Computed values

We ran r2SCAN + Kubo-Greenwood on PBEsol geometries on randomly placed In atoms on Si sites in NiSi in Pnma (3.1 per 100 lattice sites, or 6% of the Si sites, atoms at rest, averaged over directions) (remark: the extrapolation to zero broadening is over 20% unsure) and found that its residual (zero-temperature) resistivity is 11.7 μΩ-cm and its ρ_res/c (c = defect concentration) is 3.7 μΩ cm per % of sites. When the reaction CH* → C* + H* on Al/Cu-terminated θ-CuAl2(101) is calculated with rev-vdW-DF2 (remark: this method missed its lab check), the reaction barrier measured from the adsorbed reactant is 1.31 eV. We ran DD-r2SCAN on substitutional Tc (Tc_{Si}) in Si (M_tot = 2 μ_B at q = +1, M_tot = 1 μ_B at q = 0) and found that its configuration coordinate displacement ΔQ for the +1/0 transition is 0.69 amu^½ Å and its maximum displacement of any atom between the q = +1 and q = 0 geometries is 0.05 Å. We ran HSE06 on r2SCAN geometries on an O atom (bonded to 1 Ga and 2 Zn at 1.82 to 1.99 Å) (the lower in coupling of 2 such) in amorphous InGaZnO_x (In/Ga/Zn molar ratio 1/3/2) (undefected host, quenched structure no. 6) (remark: such values missed their lab check; a learned potential made the glass) and found that its ¹⁷O quadrupolar coupling constant C_Q is 4.32 MHz. We ran DFT (r2SCAN) on Si3Ge (P-4m2) with C on 1.04% of the Si sites (3.8×10²⁰ cm⁻³) (ordered alloy, periodic array of neutral dopants, site beside 4 Si, at the undoped r2SCAN lattice, site symmetry -42m, no spin-orbit coupling) (remark: not checked against measurements; another form is close in energy, and other methods may prefer it) and found that its electron–dopant scattering potential (rms matrix element × cell volume) for states 0.57 Å⁻¹ apart and 0.21 eV from the band edge is 65 eV Å³. We ran DFT (LDA) on layered hexagonal AlN alloyed with Y (8.33% of the cation sublattice), flat layers imposed (+3% biaxial strain relative to the wurtzite phase's (0001) plane, one Al₄₄Y₄N₄₈ SQS cell) (remark: not checked against measurements) and found that its unit-cell edge length a is 3.244 Å and its c lattice parameter is 4.309 Å. When a Si atom (bonded to O and 3 C) of intact adsorbed SiMe3(OEt) on hydroxylated monoclinic ZrO2(-111), with 4.5 bridging OH per nm² (coverage 0.75 per nm²) is calculated with PBEsol ΔSCF on r2SCAN+rVV10 geometries (remark: not checked against measurements; a bond of the surface opens), the core-level Si 2p3/2 binding-energy shift (relative to Si bonded to O and 3 C in gaseous SiMe3(OEt)) is 0.14 eV. When a Zn atom (bonded to 5 O; 3.40 Å from the defect) at an O vacancy holding one H (charge -1; as H on metal; the missing O was bonded to 1 Ga and 2 Zn; nearest metals Ga at 1.6 Å, Zn at 1.7 Å, Zn at 2.3 Å, Zn at 3.1 Å and Zn at 3.2 Å) in amorphous In-Ga-Zn oxide (In:Ga:Zn = 1:1:4) is calculated with DFT (r2SCAN) (remark: not checked against measurements; a learned potential made the glass; metals trap two of the electrons, and in HSE06 such forms are almost never as stable as charge +1; without the cell's charged background, about 0.2 eV higher per unit of positive charge; with the core hole its sign may differ), the initial-state Zn 1s core-level binding energy shift relative to the Zn average in the defect-free film is 0.12 eV and the initial-state Zn 1s core-level binding energy shift relative to the same atom in the defect-free structure is 0.00 eV. When CH₃F on Al/Cu-terminated η2-CuAl(001) (axis setting b < c < a) is calculated with RPBE//rev-vdW-DF2 (remark: the same calculation in rev-vdW-DF2 missed its lab check), the adsorption energy E_ads (negative = bound) is 0.02 eV and the formation energy relative to CH₄(g), HF(g) and H₂(g) is 1.23 eV. When an O atom (neighbours Ga at 1.89 Å (which has 4 O), Ga at 1.93 Å (4 O), Ga at 1.93 Å (4 O)) in amorphous InGaZnO_x (In/Ga/Zn molar ratio 1/4/1) (no defects, quench #1, broadening = 1 eV, energy calibrated to expt. ZnO peak) is calculated with r2SCAN with half a core hole (remark: not checked against measurements; a learned potential made the glass), the σ_peak (O K-edge absorption, 1st of 2 peaks) is 1.48 Mb and the maximum cross-section σ_max of O K-edge absorption peak 2 of 2 is 1.38 Mb. When an Ag dopant on an Al site (Ag_{Al}) in zincblende AlP is calculated with hybrid DFT (HSE06) (remark: less sure for a partly filled d or f shell), the charge-state transition level (+/0) referenced to the VBM is 0.25 eV, the charge-state transition level (+/0) under the CBM is 2.03 eV, the charge-state transition level (0/-) referenced to the VBM is 0.88 eV, the charge-state transition level (0/-) under the CBM is 1.40 eV, the charge-state transition level (-/2-) referenced to the VBM is 1.39 eV and the charge-state transition level (-/2-) under the CBM is 0.89 eV. When an O vacancy with one H 3.4 Å away (charge 0; as H on metal; the missing O was bonded to 2 In and 2 Ga; the metals nearest to the vacant site are Ga at 1.9 Å, In at 2.0 Å, Zn at 2.2 Å, Ga at 2.9 Å and Zn at 3.7 Å) in amorphous InGaZnO_x (In/Ga/Zn molar ratio 3/2/1) is calculated with DFT (r2SCAN) (remark: not checked against measurements; a learned potential made the glass; this form is never the stable one in HSE06), the rms EPR linewidth ΔB_rms (whole pattern, In, Ga and H hyperfine structure) is 67.8 mT, the standard deviation of the full EPR spectrum due to In, Ga and H hyperfine splittings excluding the largest-contributing nucleus is 38.7 mT and the spin participation number divided by the number of atoms in the cell (N ≈ 170) is 0.041. We ran transition-state theory on RPBE with r2SCAN+rVV10's prefactor on a single Ti adatom on bare ZrN(100) (remark: the same calculation in r2SCAN+rVV10 missed its lab check on barriers; the program warned about an electronic state) and found that its single-path hopping rate in the most favorable direction at 25 °C is 0.00012 s⁻¹, its single-path hopping rate in the most favorable direction at 100 °C is 0.23 s⁻¹, its single-path hopping rate in the most favorable direction at 250 °C is 1300 s⁻¹ and its single-path hopping rate in the most favorable direction at 400 °C is 160000 s⁻¹. When the band of the antisymmetric N-C stretch of CH3 bonded to N (the highest in wavenumber of 3 such; one mode per cell) at the reacting site after the step Hf-O-H* + SiH(NMe2)3 → Hf-O-SiH(NMe2)2* + HNMe2 (earlier: HfCl4 binds at O-H and loses Cl as HCl, then H2O replaces the grafted group's Cl with OH, releasing HCl (three times)) on α-cristobalite SiO₂(101) slab bearing 4.9 single silanols (≡Si-OH) per square nanometer of surface (in-plane cell area of 1.6 nm²) is calculated with r2SCAN+rVV10 (remark: the product may have lower forms), the avg. bond length (stretching bonds) is 1.451 Å and the interatomic force constant along the bond axis, from the Cartesian Hessian is 21.2 eV/Å². When orthorhombic LuCu₂ in Imma, #74 is calculated with r2SCAN+SOC (remark: not checked against measurements), the electron-phonon coupling constant λ is 0.399, the λtr (∥ a) is 0.432, the transport electron-phonon coupling constant λtr along b is 0.384, the transport electron-phonon coupling strength λtr for current along c is 0.411 and the ω_log is 9.69 meV. When the Ge–Si complex (Ge_{Y}–Si_{Y}) in cubic Y₂O₃ (charge +1, spin 1/2, on the Y site with 6 O at a mean 2.28 Å and the Y site with 6 O at a mean 2.28 Å, about C1 symmetry, nucleus: Ge with 3 O at 1.82 to 1.89 Å, part of the defect and with the most spin) is calculated with PBEsol on HSE06 geometries (remark: this charge is never the stable one; the isotropic part lacks core polarization), the isotropic component of the germanium-73 hyperfine tensor is -713 MHz and the b(⁷³Ge) (hyperfine tensor with A∥ = a + 2b) is -13.7 MHz. We ran LAK on r2SCAN geometries on an O atom (bonded to 1 In and 2 Ga; 2.83 Å from the defect) at interstitial H (charge -1; as H on metal; nearest metals Ga at 1.5 Å, Ga at 2.7 Å, Ga at 2.9 Å, In at 3.2 Å and Ga at 3.3 Å) in amorphous indium-gallium oxide (1:5 In:Ga) (remark: such values missed their lab check; a learned potential made the glass; usually not the lowest form at this charge; includes a lasting rearrangement of the glass) and found that its ¹⁷O quadrupolar coupling constant C_Q is 5.58 MHz. We ran r2SCAN+rVV10 on r2SCAN geometries on a single interstitial Ta atom in a-InGaZnO₄ (Fermi level at the middle of the band gap) (remark: not checked against measurements; a learned potential made the glass; the cell was lower at charge +4, which isn't counted) and found that its energetically favoured charge state is 5 e. We ran r2SCAN ΔSCF on r2SCAN+rVV10 geometries on a C atom (in C2H6, which has no bond to the surface; bonded to 3 H and C; one of 2 alike) of reacted InMe3 (split into CH3ClIn (with Cl from the slab, on Si) and C2H6 (with no bond to the surface)) on Si0.5Ge0.5(100)-(2×1), with one Cl on each dimer atom (coverage 0.82 per nm²) (remark: not checked against measurements; one random arrangement of the alloy; other products may be lower) and found that its ΔEB(C 1s) relative to gas-phase TMIn (C bound to 3 H and In) is 0.35 eV, its initial-state effect on the C 1s CLBE shift, referenced to C bonded to 3 H and In in InMe3 vapor is 0.56 eV and its relaxation contribution to the C 1s BE shift relative to C bonded to 3 H and In in the free InMe3 molecule is -0.21 eV. When the reaction Hf(CH3)2Cp2* → Hf(CH2)(CH3)Cp2* + H* on Hf/N-terminated HfN(100) is calculated with optB88-vdW//rev-vdW-DF2 (remark: this method puts whole depositions too far uphill; an adsorbed state has a lower form, perhaps behind a barrier), the ΔrE for separately adsorbed species is -0.55 eV. When an S atom (bonded to 2 C, and to Ta of the surface) of intact adsorbed thiophene on bare cubic TaN(100), distorted (coverage 0.65 per nm²) is calculated with r2SCAN on r2SCAN+rVV10 geometries (remark: the thin slab distorts; the surface is metastable, as it has a lower form), the ground-state partial charge on S from Bader analysis is -0.15 e, the final-state partial charge on S from Bader analysis, including the charge of the core hole is -0.17 e and the Bader electrons gained by the adsorbate upon core-hole creation (overestimates the charge transfer) is 0.71. We ran harmonic transition-state theory on r2SCAN+rVV10//rev-vdW-DF2 on the ZrI* to Zr* + I* step over Al-terminated D023 ZrAl₃(110) (remark: the same calculation in rev-vdW-DF2 missed its lab check on barriers) and found that its log10 of the forward rate constant in s⁻¹ at 200 °C is 1.4, its log10 of the forward rate constant in s⁻¹ at 300 °C is 3.3, its log10 of the forward rate constant in s⁻¹ at 400 °C is 4.6 and its log10 of the reverse rate constant in s⁻¹ at 300 °C, per site at unit coverages is 8.9. We ran DD-RSH-CAM on a Ca dopant on a Ce site (Ca_{Ce}) in ceria (CeO₂) and found that its r_min(Ca–O), charge state q = +2 is 2.22 Å, its Δr(Ca) from the lattice site, q = +2 is 0.43 Å, its r_min(Ca–O), charge state q = +1 is 2.25 Å, its Δr(Ca) from the lattice site, q = +1 is 0.36 Å, its r_min(Ca–O), charge state q = -2 is 2.46 Å and its Δr(Ca) from the lattice site, q = -2 is 0.00 Å. When the decomposition of surface-bound CHOH to surface-bound HCO and H on Si-terminated ZrSi₂(021) (c < a < b) is calculated with harmonic transition-state theory on optB88-vdW//rev-vdW-DF2 (remark: the same calculation in rev-vdW-DF2 missed its lab check on barriers), the log10 of the forward rate constant in s⁻¹ at 200 °C is 9.6, the log10 of the forward rate constant in s⁻¹ at 300 °C is 10.2, the log10 of the forward rate constant in s⁻¹ at 400 °C is 10.7 and the log10 of the reverse rate constant in s⁻¹ at 300 °C, per site at unit coverages is 2.8.